Simulation summary

r²SCAN gives SrGaNbO5 (C2/c, No. 15) a hole mass (along [101]) of 2.2 m_e, a hole mass (at 6° from [10−1]) of 2.9 m_e and a hole mass (along b) of 8.3 m_e.
r²SCAN gives BaBi(SeO3)2Cl (Cmc21, No. 36) a hole mass (along c) of 8.5 m_e, a hole mass (along a) of 9.9 m_e and a hole mass (along b) of 16 m_e.
r2SCAN+rVV10 gives Cs2NbTe3 (Cmcm, No. 63) a hole mass (along c) of 4.3 m_e and a hole mass (along b) of 38 m_e.
r²SCAN predicts that Na2Mo2O7 (P-1, No. 2) has a hole mass (at 2° from a) of 3.6 m_e and a hole mass (at 9° from [01−1]) of 37 m_e.